Compound & Symmetry & Functional & Remark & Result \\
\hline
YRh2Sn & I4/mmm & r2SCAN meta-GGA & - & V/N 18.0 Å³ per atom \\
Nb2InB & P6_3/mmc & r2SCAN meta-GGA & - & elastic shear modulus 92 GPa; Young's modulus of elasticity 231 GPa \\
K3Tb(PO4)2 & P2_1/m & HSE06 hybrid DFT & 4f levels left out & calculated band-gap energy 6.98 eV \\
Ru2B3(11-28) & P6_3/mmc & DFT-LDA & - & surface energy γ 3.52 J m-2 \\